Simulation summary

hybrid DFT (HSE06) gives Ga_In-Ga_In in bixbyite indium(III) oxide in Ia-3, #206 (charge +1, spin 1/2, on the In site with 6 O at a mean 2.18 Å and the In site with 6 O at a mean 2.19 Å, about C1 symmetry, nucleus: In with 6 O at 2.12 to 2.31 Å, 2.31 Å from the atom with the most spin) a quadrupole coupling eQVzz/h of ¹¹⁵In of 173 MHz, a field-gradient asymmetry η of 0.59, a net spin on the atom (in its Voronoi cell) of -0.005 electrons, a net s spin on the atom (in its PAW sphere) of -0.002 electrons, a net p spin on the atom (in its PAW sphere) of -0.004 electrons and a net d spin on the atom (in its PAW sphere) of -0.001 electrons.